Simulation summary

[WC] chromium monoxide in P4₂/mmc, -1.6% equibiaxial strain in (001): largest atomic spin magnetic moment = 2.921 μB
[WC] Cr₃Rh₁₃ in Amm2, pressure: 16 GPa (remark: doubtful): largest atomic spin magnetic moment = 1.119 μB
[r2SCAN] Pr₂Hf₂O₅S₂ in I4/mmm: largest atomic spin magnetic moment = 1.851 μB
[PBEsol] vanadium(IV) sulfide in Pa-3, spin-parallel state: largest atomic spin magnetic moment = 2.372 μB